Calculated properties

BiIMgO2 (space group P4mm)
functional: HSE
calculated minimum direct band gap: 3.33 eV

tetragonal CsAuI3 (space group I4/mmm)
functional: HSE
calculated minimum direct band gap: 1.08 eV
expt.: optical gap = 1.31 eV (distorted perovskite, optical reflectivity)

Cs2Sm4O7 (space group R32)
functional: HSE
remark: 4f levels left out
calculated minimum direct band gap: 3.68 eV

P2-CoNaO2
functional: r²SCAN
calculated minimum direct band gap: 1.80 eV

I6Pb2Pt (space group P21/c)
functional: HSE
calculated minimum direct band gap: 2.41 eV

AlCsTe2 (space group C2/c)
functional: HSEsol
calculated minimum direct band gap: 3.05 eV
theoretical density: 4.30 g/cm3

AgLaO2 (space group R-3m)
functional: HSE
calculated minimum direct band gap: 4.25 eV

Hf2TeBr6 (space group C2/m)
functional: HSE
calculated minimum direct band gap: 2.31 eV